Simulation summary

orthorhombic RuTa$_{11}$ (#71)
functional: HSE06
density of states within about 0.4 eV of the Fermi energy: 0.848 states/eV per atom

cubic AuNZr$_3$ (#221)
functional: vdW-DF-C09
density of states within about 0.4 eV of the Fermi energy: 0.692 states/eV per atom

MgLa3Ag4 (P4/mmm), neutral Ag vacancy (13-fold site), 32-atom cell
functional: r2SCAN+D3(BJ)+SOC
density of states within about 0.4 eV of the Fermi energy: 0.860 states/eV per atom

monoclinic SnAgGeSe4 (C2)
functional: LDA
density of states within about 0.4 eV of the Fermi energy: 0.362 states/eV per atom

orthorhombic AsMgRu (#62), neutral N interstitial defect, cell size N$_{atoms}$ = 24
functional: r2SCAN-L
density of states within about 0.4 eV of the Fermi energy: 0.419 states/eV per atom

hexagonal MoN$_5$Ta$_2$W$_2$ (#187), Hf atom occupying a Ta lattice site, substituted fraction x = 1/8
functional: MS-PBEl
remark: doubtful: the cells may differ in a second way, such as a distortion that only some of them made, so their differences needn't come from the stated change
density of states within about 0.4 eV of the Fermi energy: 0.285 states/eV per atom

tetragonal BaGe$_2$Mg$_4$Si (#123), neutral Si-site vacancy, cell size N$_{atoms}$ = 32
functional: r2SCAN
density of states within about 0.4 eV of the Fermi energy: 0.218 states/eV per atom

trigonal Cu$_8$In$_3$Mg (#156), neutral Cu-site vacancy (site 1 of 4), cell size N$_{atoms}$ = 36
functional: r2SCAN
density of states within about 0.4 eV of the Fermi energy: 0.279 states/eV per atom

orthorhombic dichromium carbide (#70)
functional: PBEsol
density of states within about 0.4 eV of the Fermi energy: 0.786 states/eV per atom

tetragonal Ag$_4$BaMg$_2$ (#139)
functional: r2SCAN-L
density of states within about 0.4 eV of the Fermi energy: 0.388 states/eV per atom

C$_2$SiTi$_3$ MAX phase, Li atom occupying a Ti lattice site (6-fold site), x_Li = 16.7%
functional: r2SCAN
density of states within about 0.4 eV of the Fermi energy: 0.315 states/eV per atom

orthorhombic AsIn$_4$NP$_2$ (#25), neutral H interstitial defect, cell size N$_{atoms}$ = 32
functional: PBEsol
density of states within about 0.4 eV of the Fermi energy: 0.128 states/eV per atom